Simulation summary

When NiCu (space group Pmmn) is calculated with r2SCAN, the unscreened plasma frequency is 4.50 eV, the rms band velocity at the Fermi level is 2.72 ×10⁵ m/s, the λ × ρ0 is 8.24 ×10⁻¹⁶ Ω m², the min. plasma freq. is 4.27 eV, the maximum plasma energy ħω_p is 4.64 eV and the ρλ along the most favorable axis is 6.54 ×10⁻¹⁶ Ω m².
We ran r2SCAN+U on BiNiV2O8 (space group P-3m1) and found that its magnitude of CQ(Ni) is 5.62 MHz, its highest NQR transition frequency for Ni is 2.81 MHz, its Vzz at the V nucleus is 2.48 ×10²¹ V/m², its EFG asymmetry parameter η at the V site is 0.00, its magnitude of CQ(V) is 3.12 MHz and its highest NQR transition frequency for V is 0.669 MHz.
We ran r2SCAN+rVV10 on In4Se (space group I4/m) and found that its imaginary dielectric function ε2 (interband only) at 0.5 eV is 65, its imaginary dielectric function ε2 (interband only) at 0.75 eV is 58, its imaginary dielectric function ε2 (interband only) at 1 eV is 48, its imaginary dielectric function ε2 (interband only) at 1.25 eV is 35, its imaginary dielectric function ε2 (interband only) at 1.5 eV is 34 and its imaginary dielectric function ε2 (interband only) at 2 eV is 31.
We ran r2SCAN on Mn2NiPt8 (space group C2/m) and found that its magnitude of CQ(Ni) is 14.3 MHz and its highest NQR transition frequency for Ni is 7.53 MHz.
We ran r2SCAN on Ca2Cu3AuGe4 (space group P-4m2) and found that its calculated Eg (with SOC) is 0.00 eV.
We ran r2SCAN shifted to the HSE06 gap + SOC on Cs2IF (space group P4/nmm) and found that its optical absorption edge at 1 μm⁻¹ (direct transitions only) is 4.91 eV, its calculated offset of the absorption onset above the band gap is 0.05 eV, its optical absorption edge at 10 μm⁻¹ (direct transitions only) is 5.63 eV, its linear absorption coefficient (direct transitions, 589 nm) is 0.00 per μm and its ideal PCE at 0.5 μm absorber thickness (direct transitions only) is 0.0 %.
We ran r2SCAN on Mg3ZnGa2 (space group Cmmm) and found that its imaginary dielectric function ε2 (interband only) at 0.5 eV is 62, its imaginary dielectric function ε2 (interband only) at 0.75 eV is 30, its imaginary dielectric function ε2 (interband only) at 1 eV is 22, its imaginary dielectric function ε2 (interband only) at 1.25 eV is 31, its imaginary dielectric function ε2 (interband only) at 1.5 eV is 20 and its imaginary dielectric function ε2 (interband only) at 2 eV is 15.
We ran r2SCAN on Ba3Al2Ge2 (space group Immm) and found that its imaginary dielectric function ε2 (interband only) at 0.5 eV is 5.8, its imaginary dielectric function ε2 (interband only) at 0.75 eV is 7.0, its imaginary dielectric function ε2 (interband only) at 1 eV is 11, its imaginary dielectric function ε2 (interband only) at 1.25 eV is 10, its imaginary dielectric function ε2 (interband only) at 1.5 eV is 12 and its imaginary dielectric function ε2 (interband only) at 2 eV is 14.
We ran r2SCAN on nickel bismuthide (space group Cmcm) and found that its N_3d(EF) of Ni in states/(eV·Ni atom) is 0.69, its N_6s(EF) of Bi in states/(eV·Bi atom) is 0.060 and its N_6p(EF) of Bi in states/(eV·Bi atom) is 0.41.
When PbAcCu2F8 (space group I-4) is calculated with r2SCAN+U, the calculated VBM-to-CBM gap of the insulating spin channel is 4.91 eV.
We ran r2SCAN on Y2ScZrAs4 (space group P2/m) and found that its 44 component of the elastic stiffness tensor in Voigt notation is 80.2 GPa, its 55 component of the elastic stiffness tensor in Voigt notation is 80.0 GPa, its 66 component of the elastic stiffness tensor in Voigt notation is 63.8 GPa, its 15 component of the elastic stiffness tensor in Voigt notation is -22.2 GPa, its 25 component of the elastic stiffness tensor in Voigt notation is 22.1 GPa and its 35 component of the elastic stiffness tensor in Voigt notation is -0.5 GPa.
We ran r2SCAN on NaRhGeO4 (space group Imma) and found that its electron effective mass m* is 0.87 m₀.